Q: What does rev-vdW-DF2 give for substitutional P on one S site with an adjacent S vacancy on the opposite side of free-standing monolayer 2H-MoS2 (remark: such values missed their lab check)?
A: The (0/+1) thermodynamic transition level above the valence band edge is 0.01 eV, the (0/+1) thermodynamic transition level below the conduction band edge is 1.72 eV, the (+1/0) transition level referenced to vacuum is -6.15 eV, the (-1/0) thermodynamic transition level above the valence band edge is 0.84 eV, the (-1/0) thermodynamic transition level below the conduction band edge is 0.89 eV and the (0/-1) transition level referenced to vacuum is -5.32 eV.

Task: estimate the DFT-r2SCAN result for a boron monovacancy in cubic BN (lowest formation energy configuration for each q) (remark: not checked against measurements).
Answer: (-2/-1) thermodynamic transition level above the valence band edge 2.35 eV, pressure derivative of the (-1/-2) level position above the valence-band maximum 5 meV/GPa and ∂(E_CBM − ε(-1/-2))/∂P -2 meV/GPa